Simulation summary

When dissociation of adsorbed SiHI2 into SiHI* and I* on Si-terminated NbSi2(10-12) is calculated with harmonic transition-state theory on RPBE//rev-vdW-DF2 (remark: no saddle, as the path falls straight to the products), the log10 k_fwd (s⁻¹) at 200 °C is 12.3, the log10 k_fwd (s⁻¹) at 300 °C is 12.3, the log10 k_fwd (s⁻¹) at 400 °C is 12.2 and the log₁₀(k_−1/s⁻¹), reverse step, per site with θ = 1 for each reacting adsorbate, T = 300 °C is 5.5. We ran harmonic transition-state theory on rev-vdW-DF2 on BN_ad → B_ad + N_ad on RhSi(011) (MnP-type, Si-terminated, axes b < a < c) (remark: this method missed its lab check on barriers) and found that its log10 k_fwd (s⁻¹) at 200 °C is -16.4, its log10 k_fwd (s⁻¹) at 300 °C is -11.3, its log10 k_fwd (s⁻¹) at 400 °C is -7.7 and its log₁₀(k_−1/s⁻¹), reverse step, per site with θ = 1 for each reacting adsorbate, T = 300 °C is 7.0. We ran harmonic transition-state theory on r2SCAN+rVV10//rev-vdW-DF2 on the elementary step CCCC* → 2C2* on the Ir(211) surface (remark: the same calculation in rev-vdW-DF2 missed its lab check on barriers) and found that its log10 k_fwd (s⁻¹) at 200 °C is 6.0, its log10 k_fwd (s⁻¹) at 300 °C is 7.3, its log10 k_fwd (s⁻¹) at 400 °C is 8.2 and its log₁₀(k_−1/s⁻¹), reverse step, per site with θ = 1 for each reacting adsorbate, T = 300 °C is -3.0. When the bond-breaking step N2H4* → NH2NH* + hydrogen adatom on molybdenum (110) with a preadsorbed (CH3)3CN density of 1.7 nm⁻² (simulation cell of 1.75 nm² in the surface plane) is calculated with harmonic transition-state theory on RPBE//rev-vdW-DF2, the log10 k_fwd (s⁻¹) at 200 °C is 7.5, the log10 k_fwd (s⁻¹) at 300 °C is 8.4, the log10 k_fwd (s⁻¹) at 400 °C is 9.1 and the log₁₀(k_−1/s⁻¹), reverse step, per site with θ = 1 for each reacting adsorbate, T = 300 °C is -2.9. When the elementary step MoOCl* → MoO* + Cl* on β-Mo2N(001) (Mo/N termination) is calculated with harmonic transition-state theory on r2SCAN+rVV10//rev-vdW-DF2 (remark: the same calculation in rev-vdW-DF2 missed its lab check on barriers; the saddle has no imaginary mode on a rigid slab), the log10 k_fwd (s⁻¹) at 200 °C is 0.4, the log10 k_fwd (s⁻¹) at 300 °C is 2.6, the log10 k_fwd (s⁻¹) at 400 °C is 4.2 and the log₁₀(k_−1/s⁻¹), reverse step, per site with θ = 1 for each reacting adsorbate, T = 300 °C is 10.9. We ran harmonic transition-state theory on optB88-vdW//rev-vdW-DF2 on cyclo[CH(SiCl3)CHCHCHCH]* ⟶ cyclo[CH(SiCl2)CHCHCHCH]* + Cl* on TaSi2(10-12) with Si termination (remark: the same calculation in rev-vdW-DF2 missed its lab check on barriers) and found that its log10 k_fwd (s⁻¹) at 200 °C is -1.4, its log10 k_fwd (s⁻¹) at 300 °C is 1.1, its log10 k_fwd (s⁻¹) at 400 °C is 2.9, its log₁₀(k_−1/s⁻¹), reverse step, per site with θ = 1 for each reacting adsorbate, T = 300 °C is -6.1 and its log₁₀ of the surface reaction probability per collision from the gas phase at 300 °C is -7.3. We ran harmonic transition-state theory on RPBE//rev-vdW-DF2 on CH3N(CH)CH2(ads) → CH3N(CH)CH(ads) + H(ads) on IrAl(110) with mixed Al/Ir termination and found that its log10 k_fwd (s⁻¹) at 200 °C is 2.9, its log10 k_fwd (s⁻¹) at 300 °C is 4.6, its log10 k_fwd (s⁻¹) at 400 °C is 5.8 and its log₁₀(k_−1/s⁻¹), reverse step, per site with θ = 1 for each reacting adsorbate, T = 300 °C is 1.2. When the reaction Co(cyclo[CCHCHCHCH])(CO)2* → Co(CO)2* + cyclo[CCHCHCHCH]* on Co/Si-terminated CoSi(100) is calculated with harmonic transition-state theory on optB88-vdW//rev-vdW-DF2 (remark: the same calculation in rev-vdW-DF2 missed its lab check on barriers; the barrier may be far too high, as the path may not begin at the reactant's lowest pose; only an estimate, as no saddle converged), the log10 k_fwd (s⁻¹) at 200 °C is 5.8, the log10 k_fwd (s⁻¹) at 300 °C is 7.3, the log10 k_fwd (s⁻¹) at 400 °C is 8.3 and the log₁₀(k_−1/s⁻¹), reverse step, per site with θ = 1 for each reacting adsorbate, T = 300 °C is 8.0. We ran harmonic transition-state theory on r2SCAN+rVV10//rev-vdW-DF2 on cyclo[C(CHCH2)CCHCHCH](ads) + O(ads) → cyclo[C(CHCH2)CCCHCH](ads) + OH(ads) on Ru(10-15) (remark: the same calculation in rev-vdW-DF2 missed its lab check on barriers; the barrier may be too low, as DFT didn't follow the whole path) and found that its log10 of the forward rate constant in s⁻¹ at 200 °C, per site at unit coverages is -4.5, its log10 of the forward rate constant in s⁻¹ at 300 °C, per site at unit coverages is -1.5, its log10 of the forward rate constant in s⁻¹ at 400 °C, per site at unit coverages is 0.7 and its log₁₀(k_−1/s⁻¹), reverse step, per site with θ = 1 for each reacting adsorbate, T = 300 °C is 2.3. When O atom transfer from adsorbed CH3O to the Si-terminated C54-TiSi2(111) surface, leaving CH3* is calculated with harmonic transition-state theory on r2SCAN+rVV10//rev-vdW-DF2 (remark: the same calculation in rev-vdW-DF2 missed its lab check on barriers), the log10 k_fwd (s⁻¹) at 200 °C is -1.1, the log10 k_fwd (s⁻¹) at 300 °C is 1.5 and the log10 k_fwd (s⁻¹) at 400 °C is 3.3. When the reaction SiCl3I* → SiCl3* + I* on Si-terminated Mo3Si(110) is calculated with harmonic transition-state theory on rev-vdW-DF2 (remark: this method missed its lab check on barriers; an adsorbed state has a lower form, perhaps behind a barrier; DFT didn't follow the whole path), the log10 k_fwd (s⁻¹) at 200 °C is 11.5, the log10 k_fwd (s⁻¹) at 300 °C is 11.7 and the log10 k_fwd (s⁻¹) at 400 °C is 11.8. When the elementary step MoCl5* + H* → MoCl4* + HCl* on hexagonal MoSi2(10-11) with Si termination is calculated with harmonic transition-state theory on rev-vdW-DF2 (remark: this method missed its lab check on barriers; the surface itself rearranges; the saddle is only one stage's, and another may be higher; DFT didn't follow the whole path), the log10 of the forward rate constant in s⁻¹ at 200 °C, per site at unit coverages is -1.5, the log10 of the forward rate constant in s⁻¹ at 300 °C, per site at unit coverages is 1.3, the log10 of the forward rate constant in s⁻¹ at 400 °C, per site at unit coverages is 3.3 and the log₁₀(k_−1/s⁻¹), reverse step, per site with θ = 1 for each reacting adsorbate, T = 300 °C is 6.7. We ran harmonic transition-state theory on rev-vdW-DF2 on CH3NH* dissociation to CH2NH* + H* on Si-terminated PtSi(011) (cell axes ordered b < a < c) (remark: this method missed its lab check on barriers) and found that its log10 k_fwd (s⁻¹) at 200 °C is 3.9, its log10 k_fwd (s⁻¹) at 300 °C is 5.3, its log10 k_fwd (s⁻¹) at 400 °C is 6.2 and its log₁₀(k_−1/s⁻¹), reverse step, per site with θ = 1 for each reacting adsorbate, T = 300 °C is 6.1. We ran harmonic transition-state theory on RPBE//rev-vdW-DF2 on C–H bond cleavage in adsorbed cyclopentadienyl to give cyclo[CCHCHCHCH]* + H* on Al/Ni-terminated NiAl(110) (remark: the barrier may be too low, as DFT didn't follow the whole path) and found that its log10 k_fwd (s⁻¹) at 200 °C is 6.2, its log10 k_fwd (s⁻¹) at 300 °C is 7.7, its log10 k_fwd (s⁻¹) at 400 °C is 8.7 and its log₁₀(k_−1/s⁻¹), reverse step, per site with θ = 1 for each reacting adsorbate, T = 300 °C is 9.4. We ran harmonic transition-state theory on RPBE//rev-vdW-DF2 on the dissociation step O2(a) → 2 O(a) over Rh(111) with an acac surface density of 1.9 nm⁻² (1.57 nm² cell, acac: acetylacetonate) and found that its log10 k_fwd (s⁻¹) at 200 °C is 12.0, its log10 k_fwd (s⁻¹) at 300 °C is 12.2, its log10 k_fwd (s⁻¹) at 400 °C is 12.3 and its log₁₀(k_−1/s⁻¹), reverse step, per site with θ = 1 for each reacting adsorbate, T = 300 °C is -7.8. We ran harmonic transition-state theory on RPBE//rev-vdW-DF2 on the dissociation of adsorbed SiICH2CHCH2 into adsorbed CH2CHCH2 and SiI on the Si-terminated CoSi2(111) surface and found that its log10 k_fwd (s⁻¹) at 200 °C is 1.1, its log10 k_fwd (s⁻¹) at 300 °C is 3.2, its log10 k_fwd (s⁻¹) at 400 °C is 4.7 and its log₁₀(k_−1/s⁻¹), reverse step, per site with θ = 1 for each reacting adsorbate, T = 300 °C is 1.2. When CN* dissociation to C* and N* on RuAl(100) terminated by Al is calculated with harmonic transition-state theory on rev-vdW-DF2 (remark: this method missed its lab check on barriers), the log10 k_fwd (s⁻¹) at 200 °C is -9.6, the log10 k_fwd (s⁻¹) at 300 °C is -6.0, the log10 k_fwd (s⁻¹) at 400 °C is -3.4 and the log₁₀(k_−1/s⁻¹), reverse step, per site with θ = 1 for each reacting adsorbate, T = 300 °C is 1.6. When the reaction SiHOCH(CH2N(CH3)2)(CH3)* → SiOCH(CH2N(CH3)2)(CH3)* + H* on Ni/Si-terminated NiSi(010) (axes b < a < c) is calculated with harmonic transition-state theory on RPBE//rev-vdW-DF2 (remark: the surface itself rearranges; the barrier may be too low, as DFT didn't follow the whole path), the log10 k_fwd (s⁻¹) at 200 °C is 7.1, the log10 k_fwd (s⁻¹) at 300 °C is 8.2, the log10 k_fwd (s⁻¹) at 400 °C is 9.0 and the log₁₀(k_−1/s⁻¹), reverse step, per site with θ = 1 for each reacting adsorbate, T = 300 °C is 4.2. When dissociation of adsorbed CH3N(CH3)CHCH(CH3)O into CH3N(CH2)CHCH(CH3)O* and H* on Si-terminated NiSi2(111) is calculated with harmonic transition-state theory on optB88-vdW//rev-vdW-DF2 (remark: the same calculation in rev-vdW-DF2 missed its lab check on barriers; no saddle was found on the path), the log10 k_fwd (s⁻¹) at 200 °C is 4.9, the log10 k_fwd (s⁻¹) at 300 °C is 6.4, the log10 k_fwd (s⁻¹) at 400 °C is 7.5 and the log₁₀(k_−1/s⁻¹), reverse step, per site with θ = 1 for each reacting adsorbate, T = 300 °C is 4.1. When the reaction AlH(CH3)2F* → AlH(CH3)2* + F* on Al-terminated γ-TiAl(110) is calculated with harmonic transition-state theory on RPBE//rev-vdW-DF2, the log10 k_fwd (s⁻¹) at 200 °C is 4.4, the log10 k_fwd (s⁻¹) at 300 °C is 5.7, the log10 k_fwd (s⁻¹) at 400 °C is 6.5 and the log₁₀(k_−1/s⁻¹), reverse step, per site with θ = 1 for each reacting adsorbate, T = 300 °C is 11.4. We ran harmonic transition-state theory on rev-vdW-DF2 on the H-transfer step from adsorbed CH3N(CH2)NH2 to the Cu(111) surface, CH3N(CH2)NH2* → CH2N(CH2)NH2* + H* (remark: this method missed its lab check on barriers) and found that its log10 k_fwd (s⁻¹) at 200 °C is 5.6, its log10 k_fwd (s⁻¹) at 300 °C is 7.2, its log10 k_fwd (s⁻¹) at 400 °C is 8.3 and its log₁₀(k_−1/s⁻¹), reverse step, per site with θ = 1 for each reacting adsorbate, T = 300 °C is 10.3. We ran harmonic transition-state theory on optB88-vdW//rev-vdW-DF2 on the reaction Ta(N(CH3)2)(NH2)* → Ta(N(CH3)2)* + NH2* on N-terminated ε-TaN(10-11) (remark: the same calculation in rev-vdW-DF2 missed its lab check on barriers) and found that its log10 k_fwd (s⁻¹) at 200 °C is 4.6, its log10 k_fwd (s⁻¹) at 300 °C is 6.1, its log10 k_fwd (s⁻¹) at 400 °C is 7.1 and its log₁₀(k_−1/s⁻¹), reverse step, per site with θ = 1 for each reacting adsorbate, T = 300 °C is 4.9. We ran harmonic transition-state theory on rev-vdW-DF2 on the reaction SiCl2CH3* → SiClCH3* + Cl* on W(110) (remark: this method missed its lab check on barriers; further bonds break past the saddle) and found that its log10 k_fwd (s⁻¹) at 200 °C is 12.5, its log10 k_fwd (s⁻¹) at 300 °C is 12.5, its log10 k_fwd (s⁻¹) at 400 °C is 12.6 and its log₁₀(k_−1/s⁻¹), reverse step, per site with θ = 1 for each reacting adsorbate, T = 300 °C is 8.8. We ran harmonic transition-state theory on optB88-vdW//rev-vdW-DF2 on the reaction CoO(CH2CHCH2)* → Co(CH2CHCH2)* + O* on Co(0001) (remark: the same calculation in rev-vdW-DF2 missed its lab check on barriers) and found that its log10 k_fwd (s⁻¹) at 200 °C is 8.9, its log10 k_fwd (s⁻¹) at 300 °C is 9.6, its log10 k_fwd (s⁻¹) at 400 °C is 10.0 and its log₁₀(k_−1/s⁻¹), reverse step, per site with θ = 1 for each reacting adsorbate, T = 300 °C is 11.0.